Within HSE06 on r2SCAN geometries, an In atom (neighbours O at 2.05, 2.09, 2.10 and 2.16 Å; H at 1.97 Å; nearest metal Ga at 2.94 Å; 1.97 Å from the defect) at an O vacancy holding one H (charge 0; as H on metal; the missing O was bonded to 1 Ga and 2 Zn; nearest metals Ga at 1.7 Å, Zn at 1.8 Å, Zn at 1.8 Å, In at 3.1 Å and Zn at 3.5 Å) in amorphous InGaZnO4 of low density (5.24 g/cm³) (remark: a learned potential made the glass; it may ionize in a larger cell; this form is never the stable one in HSE06) is found to have a net s spin on the atom (in its PAW sphere) of 0.017 electrons, a net p spin on the atom (in its PAW sphere) of 0.019 electrons and a net d spin on the atom (in its PAW sphere) of 0.006 electrons.